First-principles data

According to DFT (r2SCAN), H interstitial in amorphous In-Zn-O (In:Zn = 2:1) (independent structural model 8 with 168 atoms) (remark: a learned potential made the glass; not checked against measurements; the RPA puts such levels lower in energy; corrected for the glass's own relaxation; the trap may ionise in a larger cell) has a (+1/-1) charge transition level below the conduction band minimum, between the most stable site of each charge state of -1.14 eV.
According to ωB97M-V/SMD//B3LYP-D4 with no outer waters and a literature proton hydration energy, the reaction CH4N5⁺(aq) ⇌ CH3N5(aq) + H⁺(aq) (ligand, in any protonation state: 5-aminotetrazolate) (remark: this method missed its lab check; the method's mean absolute error on like measurements is 3.0 log units) has a pKa (25 °C) of -3.5 and a ΔrG° at 25 °C of -20.2 kJ mol⁻¹.
At the hybrid DFT (HSE06) level, a V_Si-H_i pair in zinc-blende Si0.5Ge0.5 (an ordered alloy, charge -2, spin 1/2, about Cs symmetry, nucleus: Si with 4 Ge at 2.40 to 2.43 Å, 4.47 Å from the atom with the most spin, mean of 2 alike) (remark: rough, as it's sensitive to the k-mesh; the isotropic part lacks core polarization) shows a ²⁹Si isotropic hyperfine coupling constant of -8.50 MHz and an axial component b of the ²⁹Si hyperfine tensor (A∥ = a + 2b) of -1.57 MHz.
At the ωB97M-V/SMD//B3LYP-D4 with 12 explicit outer waters level, the reaction [Ti(OH)4(H2O)2] + C6H5NO2 ⇌ [Ti(C6H4NO2)(OH)3(H2O)] + 2 H2O in aqueous solution (ligand, in any protonation state: picolinate) (remark: not checked against measurements, and ωB97M-V/SMD's mean absolute error on binding constants is 1.8 log units) shows a log_10 K (25 °C) of 10.6 and a ΔrG° at 25 °C of -60.7 kJ mol⁻¹.
At the DD-r²SCAN level, Si on Ga's site next to a vacancy of O in InGaZnO4 [P2/m] (with its cations ordered, on the O site with 1 Ga + 3 In neighbours at a mean 2.15 Å, net spin 0 μB at charge +3 and 1 μB at charge +2) (remark: one charge is never the lowest (negative U); the pair isn't bound at some charges; from an extrapolated curve; such values missed their lab check) shows a Franck–Condon relaxation energy in charge state +2 after a vertical transition from charge state +3 of 0.85 eV and a Huang-Rhys parameter for charge state +2, from the relaxed geometry of charge state +3 of 33.
According to r²SCAN+rVV10//rev-vdW-DF2, HBr adsorbed on Si-terminated tetragonal MoSi2(112) (remark: the same calculation in rev-vdW-DF2 missed its lab check on binding energies) has a G_ads (harmonic), 10 Pa, 200 °C of 0.69 eV, a G_ads (harmonic), 10 Pa, 300 °C of 0.89 eV and a G_ads (harmonic), 10 Pa, 400 °C of 1.09 eV.
At the LAK on r²SCAN geometries level, a Zn atom (bonded to 4 O; 3.67 Å from the defect) at interstitial H (charge -1; as a hydroxyl; nearest metals Zn at 2.4 Å, Ga at 2.4 Å, Zn at 2.6 Å, Ga at 2.9 Å and Zn at 3.2 Å) in amorphous phase of In-Ga-Zn-O with 1:3:6 cation stoichiometry (remark: such values missed their lab check; a learned potential made the glass; it may ionize in a larger cell; metals trap two of the electrons, and in HSE06 such forms are almost never as stable as charge +1) shows a ⁶⁷Zn C_Q of 35.0 MHz.
According to optB88-vdW//rev-vdW-DF2, the reaction Ru(cymene)(chd)(g) + 21 CH3OH(g) → Ru(s) + 21 HCHO(g) + 16 CH4(g) (chd: 1,3-cyclohexadiene, cymene: p-cymene) (remark: this method missed its lab check, putting depositions too far uphill) has a reaction energy (electronic) of 7.54 eV, a free energy change of the reaction at 200 °C, 1 bar of each gas of -5.18 eV, a free energy change of the reaction at 300 °C, 1 bar of each gas of -7.26 eV and a free energy change of the reaction at 400 °C, 1 bar of each gas of -9.33 eV.
According to DFT (r2SCAN), an In atom (bonded to 6 O; to 5 O without the defect; 3.52 Å from the defect) at interstitial H (charge -1; as H on metal; nearest metals In at 1.8 Å, In at 1.9 Å, Ga at 3.1 Å, Ga at 3.3 Å and In at 3.3 Å) in amorphous phase of In-Ga-Zn-O with 10:1:1 cation stoichiometry (remark: not checked against measurements; a learned potential made the glass; usually not the lowest form at this charge; includes a lasting rearrangement of the glass; without the cell's charged background, about 0.2 eV higher per unit of positive charge; with the core hole its sign may differ) has an initial-state contribution to the In 1s binding energy shift from the average over In atoms in the defect-free film of -0.17 eV and an initial-state chemical shift of the In 1s XPS binding energy from the same atom's defect-free value of 0.18 eV.
At the ωB97X-D3(BJ) level, the gas-phase ligand-exchange reaction SiH2Cl2 + AlI3 → SiHCl2I + AlHI2 shows an entropy of activation at 298 K and 1 bar (singlet pathway, from separated reactants) of -176.1 J/(mol K) and a change in zero-point energy on going from the free reactants to the singlet transition state of 1.3 kJ mol⁻¹.
At the r²SCAN+rVV10//rev-vdW-DF2 level, the (001) surface of Rh2Si [Pnma] (outer planes as cut: Rh/Rh/Si/Rh at depths of 0.0/1.0/1.3/2.0 Å, axes: 5.5 × 3.9 × 7.4 Å) (remark: not checked against measurements) shows a surface energy per unit area (at mid-range chemical potentials) of 3.1 J m-2.
At the r²SCAN+rVV10 level, the reaction [C6H6N]* + HfCp2Cl2 → Cl* + [C6H6N]Hf(C5H5)2Cl (HfCp2Cl2 = dichlorobis(cyclopentadienyl)hafnium) at a full inhibitor layer of aniline (bound by aniline + OH* → C6H6N* + H2O; 4.2 per nm²), less one molecule per cell, on amorphous HfO2 with 6.7 OH per nm² (1.19 nm² cell) (remark: not checked against measurements; from a constrained structure, not a true saddle; one patch of a glass that a learned potential made) shows a ΔE‡ relative to the separated reactants of 1.28 eV and a reaction barrier from the adsorbed state of 2.18 eV.
According to ωB97M-V//PBE0-D3(BJ), gaseous TiI2 has a relative energy of the broken-symmetry singlet (triplet = 0) of 36.0 kJ mol⁻¹.
At the RPBE//rev-vdW-DF2 level, the splitting of surface-bound WCl into adsorbed tungsten and chlorine atoms on Si-terminated tetragonal WSi2(112) (remark: this method puts whole depositions too far uphill) shows a reaction energy at infinite separation of the adsorbed species of 0.99 eV.
At the LDA on r²SCAN+rVV10 geometries level, an unsupported 6-cation-layer (001) slab cleaved from ferroelectric o-HfO2 (Pca21) (c as the polar axis, per 1×2 cell of area 52 Å²: 2 Sc replacing Hf in the innermost layers, 1 O missing, negative surface decorated with 2 H⁺ and positive surface with as many OH⁻) (remark: not checked against measurements) shows a solution energy (taking up bixbyite Sc2O3 and giving off monoclinic HfO2) of 0.111 eV per Sc.
At the scalar-relativistic ωB97M-V level, an isolated system of one neutral fluorine atom and one neutral antimony atom (ΔE = E_pair − ΣE_atom, lowest electronic state identified) (remark: not checked against measurements) shows a V(r = 1.8 Å) of -4.012 eV.